DFT results

Task: estimate the TASK result for N substituting for O near the SiO<sub>2</sub>/Al<sub>0.25</sub>Ga<sub>0.75</sub>N interfaces on both polar faces (amorphous SiO<sub>2</sub> on Al<sub>0.25</sub>Ga<sub>0.75</sub>N(000-1) (N face), interface no. 2, 2.5 Å from the interface into the SiO<sub>2</sub>, site with 2 Si nearest neighbours) (remark: one site in one model; includes a wider rearrangement of the stack; not converged with the cell's size; the same calculation in HSE06 missed its lab check).
Answer: transition level above valence band of Al0.25Ga0.75N (+3/+2) 0.52 eV and transition level above valence band of Al0.25Ga0.75N (+2/+1) 0.19 eV